Formula & Method & Most stable charge state for E$_{F}$ at midgap [e] \\
\hline
Cl_S + V_S pair on opposite faces of a free-standing 2H-MoS$_{2}$ monolayer & r²SCAN+rVV10 & 0.00 \\